Computed values

## H/Si(100)-(2×1) at 1 ML coverage (one H on each dimerized Si), gain peak (mostly the C-H stretch of CH2 bonded to C and N) in the infrared difference spectrum (after less before, reacting groups only, field normal to the surface, 20 cm-1 line width) of the step Si-H* + Hf(NEtMe)4 → Si-NEtMe* + HfH(NEtMe)3, 1.2 nm² surface cell
r²SCAN+rVV10 results
remark: not checked against measurements; this method's intensities are noisy on Si and Ge, and weak ones by twofold or more; the product may have lower forms
gain in integrated IR intensity per cell, taken as that of one line of matching height: 7.5 km/mol

## Si0.5Ge0.5(100)-(2×1) with the single dangling bond of every dimer atom passivated by H, gain peak (mostly the symmetric C-H stretch of CH3 bonded to N) in the infrared difference spectrum (after less before, reacting groups only, field normal to the surface, 20 cm-1 line width) of the step Si-H* + Hf(NMe2)4 → Si-Hf(NMe2)3* + HNMe2, 1.2 nm² surface cell
r²SCAN+rVV10 results
remark: not checked against measurements; this method's intensities are noisy on Si and Ge, and weak ones by twofold or more; one random arrangement of the alloy; the product may have lower forms
gain in integrated IR intensity per cell, taken as that of one line of matching height: 58 km/mol

## hydroxylated monoclinic HfO2(-111), with 2.3 terminal OH and 2.3 bridging OH per nm², gain peak (mostly the O-H stretch of OH bonded to two Hf) in the infrared difference spectrum (after less before, reacting groups only, field normal to the surface, 20 cm-1 line width) of the step O-H* + SiMe3(NMe2) → O-SiMe3* + HNMe2, 1.3 nm² cell
r²SCAN+rVV10 results
remark: not checked against measurements; the product may have lower forms
gain in integrated IR intensity per cell, taken as that of one line of matching height: 3.4 km/mol

## hydroxylated α-Al2O3(0001) slab bearing 15.3 bridging OH per square nanometer of surface, gain peak (mostly the bend of OH bonded to two Al and Hf) in the infrared difference spectrum (after less before, reacting groups only, field normal to the surface, 20 cm-1 line width) of the step O-H* + Hf(MeCp)2Me(OMe) → O-Hf(MeCp)2(OMe)* + CH4, 1.4 nm² surface cell
r²SCAN+rVV10 results
remark: not checked against measurements; the product may have lower forms
gain in integrated IR intensity per cell, taken as that of one line of matching height: 35 km/mol

## β-Si3N4(0001) with 6.0 NH2 and 6.0 NH per nm², gain peak (mostly the antisymmetric N-H stretch of weakly hydrogen-bonded NH2 bonded to Si) in the infrared difference spectrum (after less before, reacting groups only, field normal to the surface, 20 cm-1 line width) of the step N-H* + Hf(MeCp)2Me(OMe) → N-Hf(MeCp)2(OMe)* + CH4, 1.5 nm² cell
r²SCAN+rVV10 results
remark: not checked against measurements; the product may have lower forms
gain in integrated IR intensity per cell, taken as that of one line of matching height: 14 km/mol

## amorphous SiO2 with 4.1 OH per nm², gain peak (mostly the bend of OH bonded to Si) in the infrared difference spectrum (after less before, reacting groups only, field normal to the surface, 20 cm-1 line width) of the step O-H* + Si(nPr)(OMe)3 → O-Si(nPr)(OMe)2* + MeOH, 1.5 nm² cell
r²SCAN+rVV10 results
remark: not checked against measurements; one small patch, and a learned potential made the glass; the product may have lower forms
gain in integrated IR intensity per cell, taken as that of one line of matching height: 39 km/mol

## otherwise hydrogen-covered germanium (110) face, gain peak (mostly the symmetric Si-H stretch of SiH3 bonded to Ge) in the infrared difference spectrum (after less before, reacting groups only, field normal to the surface, 20 cm-1 line width) of the step SiH4(g) → SiH3* + H* (at two bonded surface atoms (bare Ge and bare Ge)), 1.4 nm² surface cell
r²SCAN+rVV10 results
remark: not checked against measurements; this method's intensities are noisy on Si and Ge, and weak ones by twofold or more; the product may have lower forms
gain in integrated IR intensity per cell, taken as that of one line of matching height: 30 km/mol

## clean AlAs(110), gain peak (mostly the antisymmetric C-H stretch of CH3 bonded to C; the highest in wavenumber of 3 such) in the infrared difference spectrum (after less before, reacting groups only, field normal to the surface, 20 cm-1 line width) of the step AsH2C(CH3)3(g) → AsHC(CH3)3* + H* (at two bonded surface atoms (bare Al and bare As)), 1.4 nm² surface cell
r²SCAN+rVV10 results
remark: not checked against measurements; the product may have lower forms
gain in integrated IR intensity per cell, taken as that of one line of matching height: 11 km/mol

## bare Ru(0001), gain peak (mostly the wag of CH2 bonded to C and S) in the infrared difference spectrum (after less before, reacting groups only, field normal to the surface, 20 cm-1 line width) of the step EtSH → SEt* + H* (EtSH dissociates at a bond to H), 1.0 nm² cell
r²SCAN+rVV10 results
remark: not checked against measurements; the product may have lower forms
gain in integrated IR intensity per cell, taken as that of one line of matching height: 9.9 km/mol